At the r2SCAN meta-GGA level, monoclinic RuNb3 (P2_1/m, monoclinic) shows a formation enthalpy of -0.18 eV atom⁻¹.
According to vdW-DF-cx, tetragonal LaBiS (P4/nmm, tetragonal) (remark: doubtful: the k-mesh, or the interpolation on it, may be too coarse) has an average DOS within approximately ±0.2 eV of the Fermi level of 0.094 states/eV per atom.
According to DFT (PBEsol), ZrVN2 (P3m1) (+1% biaxial strain in the (0001) plane) has a theoretical band gap of 0.00 eV.
According to HSE06 hybrid DFT, tetragonal Tl2MnSiTe4 (I-42m, tetragonal) has a net magnetization of 0.00 Bohr magnetons per atom.
According to DFT-LDA, cubic Ba2IrPtS6 (Fm-3m, cubic) (remark: doubtful) has an average DOS within approximately ±0.2 eV of the Fermi level of 1.294 states/eV per atom.
According to rVV10, rhombohedral CO2 (R-3c, rhombohedral) has a theoretical band gap of 6.29 eV.
According to r2SCAN meta-GGA, Sb4GaN4As (I-4m2) (remark: doubtful) has an average DOS within approximately ±0.2 eV of the Fermi level of 0.340 states/eV per atom.
At the MACE-MPA-0 (machine-learned potential) level, TiNbO4 (I-4m2) (+2.25% shear strain between [100] and [001]) shows an E_strained − E_unstrained of 0.725 meV per atom and a τ_shear of 0.831 GPa.
According to DFT (PBEsol), LiPd2Sb (Fm-3m) has a formation enthalpy of -0.62 eV atom⁻¹.
At the DFT (PBEsol) level, tetragonal Ga3BP4 (I-42m, tetragonal) (Fmm2 site ordering) shows a formation enthalpy of -0.31 eV atom⁻¹.
According to DFT (PBEsol), cubic Lu3SnC (Pm-3m, cubic) has a K_0 of 98 GPa.
According to r2SCAN+D3(BJ), Te3P4 (R-3m) has a theoretical band gap of 0.00 eV.
At the r2SCANh level, rhombohedral RaNiCl6 (R-3m, rhombohedral) shows a theoretical band gap of 0.95 eV.
At the DFT (PBEsol) level, tetragonal ZrRuCoGa (P4/nmm, tetragonal) shows an average DOS within approximately ±0.4 eV of the Fermi level of 0.486 states/eV per atom, a spin polarization near the Fermi level of -1.36 % and a ΔE relative to the F-43m configuration of -15.60 meV per atom.
At the LAK level, trigonal Hg3SSe2 (P3m1, trigonal) shows a theoretical band gap of 0.00 eV.
At the PET-OMat-S (machine-learned potential) level, tetragonal Zr8Ru3Pd (P4/mmm, tetragonal) shows a lowest zone-center optical phonon frequency (negative if imaginary) of 37.93 cm⁻¹.